compound  case  method  remark  E_vac(with adsorbate) − E_vac(without adsorbate) [eV]
amorphous SiO2 with 4.1 OH per nm²  adsorbed product of the step O-H* + O-InMe2* → (O)2InMe* + CH4 (earlier: InMe3 binds at O-H and loses Me as CH4), coverage 0.69 per nm²  r²SCAN on r²SCAN+rVV10 geometries  one small patch, and a learned potential made the glass; the surface is metastable, as it has a lower form; the product may have lower forms  -0.47